DFT (PBEsol) predicts that tetragonal CrMgO₄ (I4₁/amd) (remark: without LO-TO splitting) has an ω_max(Γ) of 964 1/cm.

As measured, unstrained C (graphite β, rhombohedral, R-3m) has a = 2.461, c = 10.061 Å (hexagonal axes). As measured, unstrained C (phase not stated) has a density of 2.27 g/cm³. r2SCAN+rVV10 gives rhombohedral graphite (C) (R-3m) ((0001) biaxial strain, ε = -2.4%) a lattice parameter a of 2.398 angstrom, a lattice constant c of 9.936 angstrom, a mass per unit volume of 2.417 g/cm³, a ⟨d_NN⟩ of 1.385 angstrom, a d_min(C–first shell) of 1.385 angstrom and a longest C–neighbour distance in the first coordination sphere of 1.385 angstrom.